First-principles data

formula & space group & system & method & remark & result \\
\hline
alpha-Al2O3 & R-3c & N on O's site next to interstitial Cu, charge +2, spin 1, about C1 symmetry, nucleus: O with 1 Cu at 1.93 Å and 4 Al at 1.93 to 2.09 Å, 1.93 Å from the atom with the most spin, mean of 2 alike & PBEsol on HSE06 geometries & the sign means little, as η is near 1 & oxygen-17 quadrupole coupling constant (QCC) -3.10 MHz \\
rutile SnO2 & P42/mnm & F on O's site next to Ga on Sn's site, charge +1, spin 1/2, about Cs symmetry, nucleus: O with 1 Ga at 2.18 Å and 2 Sn at 2.20 to 2.21 Å, with the most spin & r2SCAN on HSE06 geometries & - & oxygen-17 quadrupole coupling constant (QCC) -9.72 MHz; atomic spin population (Voronoi partitioning) 0.742 electrons \\
β-Ga$_2$O$_3$ & - & complex of a Fe substitutional on Ga and a Zn substitutional on Ga, charge 0, spin 2, on the Ga site with 4 O at a mean 1.84 Å and the Ga site with 6 O at a mean 2.00 Å, about C1 symmetry, nucleus: O with 2 Ga at 1.85 to 1.94 Å and 1 Fe at 1.96 Å, 1.96 Å from the atom with the most spin & r2SCAN on HSE06 geometries & - & oxygen-17 quadrupole coupling constant (QCC) 4.28 MHz; atomic spin population (Voronoi partitioning) 0.168 electrons \\
rutile TiO2 & P42/mnm & Ru on Ti's site, charge 0, spin 1, about D2h symmetry, nucleus: O with 3 Ti at 1.95 to 1.98 Å, 4.08 Å from the atom with the most spin, mean of 8 alike & r2SCAN on HSE06 geometries & - & oxygen-17 quadrupole coupling constant (QCC) 1.35 MHz; atomic spin population (Voronoi partitioning) 0.003 electrons \\
ordered Hf$_{0.5}$Zr$_{0.5}$O$_2$ & #7 & complex of a La substitutional on Hf and a W substitutional on Hf, polar orthorhombic phase, Hf and Zr in alternate (001) planes, charge -1, spin 1, about C1 symmetry, nucleus: O with 1 W at 2.07 Å, 1 Hf at 2.14 Å and 1 Zr at 2.15 Å, 2.07 Å from the atom with the most spin & PBEsol on HSE06 geometries & the sign means little, as η is near 1 & oxygen-17 quadrupole coupling constant (QCC) 2.44 MHz \\
sinoite (Si$_2$N$_2$O) & - & complex of a C substitutional on N and an O antisite on the N site, charge +1, spin 1/2, about C1 symmetry, nucleus: O with 2 Si at 1.62 Å, 2.82 Å from the atom with the most spin & r2SCAN on HSE06 geometries & - & oxygen-17 quadrupole coupling constant (QCC) -4.91 MHz; atomic spin population (Voronoi partitioning) 0.023 electrons \\
ZrSiO4 & I41/amd & P on Si's site, charge -2, spin 1/2, about C1 symmetry, nucleus: O with 1 Si at 1.66 Å and 2 Zr at 2.08 to 2.31 Å, 2.87 Å from the atom with the most spin & hybrid DFT (HSE06) & this charge is never the stable one; the sign means little, as η is near 1 & oxygen-17 quadrupole coupling constant (QCC) 3.10 MHz; asymmetry parameter η 0.91 \\
m-ZrO$_2$ & - & Pd substitutional on Zr, charge -3, spin 1/2, about C1 symmetry, nucleus: O with 4 Zr at 2.10 to 2.31 Å, 4.59 Å from the atom with the most spin & r2SCAN on HSE06 geometries & - & oxygen-17 quadrupole coupling constant (QCC) -0.74 MHz; atomic spin population (Voronoi partitioning) 0.006 electrons \\
tetragonal SrTiO3 & I4/mcm & Cd on Ti's site, charge -1, spin 1/2, about C1 symmetry, nucleus: O with 1 Ti at 1.79 Å, 1 Cd at 2.15 Å and 4 Sr at 2.62 to 2.99 Å, 4.87 Å from the atom with the most spin & r2SCAN on HSE06 geometries & this charge is never the stable one; some of the distortion may be the host's own & oxygen-17 quadrupole coupling constant (QCC) -0.98 MHz; atomic spin population (Voronoi partitioning) 0.016 electrons \\
HfSiO$_4$ & #141 & complex of a Si antisite on the Hf site and a Si antisite on the Hf site, charge -1, spin 1/2, about C1 symmetry, nucleus: O with 2 Si at 1.68 to 1.79 Å and 1 Hf at 2.27 Å, 1.79 Å from the atom with the most spin & r2SCAN on HSE06 geometries & this charge is never the stable one & oxygen-17 quadrupole coupling constant (QCC) 4.43 MHz; atomic spin population (Voronoi partitioning) 0.049 electrons \\
wurtzite ZnO & P63mc & Ag on Zn's site next to Na on Zn's site, charge 0, spin 1, about Cs symmetry, nucleus: O with 3 Zn at 1.96 to 1.97 Å and 1 Ag at 2.13 Å, 2.13 Å from the atom with the most spin & r2SCAN on HSE06 geometries & - & oxygen-17 quadrupole coupling constant (QCC) 1.99 MHz; atomic spin population (Voronoi partitioning) 0.102 electrons \\
m-HfO$_2$ & - & complex of a La substitutional on Hf and the Cu interstitial, charge +1, spin 1/2, about C1 symmetry, nucleus: O with 1 Cu at 1.91 Å, 2 Hf at 2.14 to 2.15 Å and 1 La at 2.42 Å, 1.91 Å from the atom with the most spin & DD-PBE0 on HSE06 geometries & the sign means little, as η is near 1 & oxygen-17 quadrupole coupling constant (QCC) 4.31 MHz \\
cubic Y$_2$O$_3$ & - & complex of a N substitutional on O and a vacant O site, charge +2, spin 1/2, about C1 symmetry, nucleus: O with 4 Y at 2.24 to 2.34 Å, 2.89 Å from the atom with the most spin & r2SCAN on HSE06 geometries & - & oxygen-17 quadrupole coupling constant (QCC) 0.94 MHz; atomic spin population (Voronoi partitioning) 0.040 electrons \\
low quartz (SiO$_2$) & - & complex of an Al substitutional on Si and the Na interstitial, charge -1, spin 1/2, about C1 symmetry, nucleus: O with 2 Si at 1.59 to 1.71 Å, 1.71 Å from the atom with the most spin & r2SCAN on HSE06 geometries & this charge is never the stable one & oxygen-17 quadrupole coupling constant (QCC) -4.11 MHz; atomic spin population (Voronoi partitioning) 0.114 electrons \\
hexagonal La2O3 & P-3m1 & Sc on La's site, charge +1, spin 1/2, about Cs symmetry, nucleus: O with 5 La at 2.74 to 2.80 Å and 6 O at 3.00 to 3.13 Å, with the most spin & r2SCAN on HSE06 geometries & - & oxygen-17 quadrupole coupling constant (QCC) -13.7 MHz; atomic spin population (Voronoi partitioning) 0.752 electrons \\
argutite (GeO$_2$) & - & complex of a Ga substitutional on Ge and a Si substitutional on Ge, charge +1, spin 1, about Cs symmetry, nucleus: O with 1 Si at 1.83 Å and 2 Ge at 1.92 Å, 4.86 Å from the atom with the most spin, mean of 2 alike & r2SCAN on HSE06 geometries & - & oxygen-17 quadrupole coupling constant (QCC) 6.37 MHz; atomic spin population (Voronoi partitioning) 0.081 electrons \\
B1 MgO & - & complex of a Li substitutional on Mg and a Ti substitutional on Mg, charge 0, spin 1/2, about Cs symmetry, nucleus: O with 1 Ti at 1.97 Å, 4 Mg at 2.08 to 2.18 Å and 1 Li at 2.24 Å, 1.97 Å from the atom with the most spin & r2SCAN on HSE06 geometries & - & oxygen-17 quadrupole coupling constant (QCC) 0.57 MHz; atomic spin population (Voronoi partitioning) -0.011 electrons \\
bixbyite In$_2$O$_3$ & #206 & Co substitutional on In, charge -1, spin 3/2, on the In site with 6 O at a mean 2.19 Å, about C2 symmetry, nucleus: O with 3 In at 2.11 to 2.16 Å and 1 Co at 2.24 Å, 2.24 Å from the atom with the most spin, mean of 2 alike & r2SCAN on HSE06 geometries & - & oxygen-17 quadrupole coupling constant (QCC) 2.46 MHz; atomic spin population (Voronoi partitioning) 0.037 electrons \\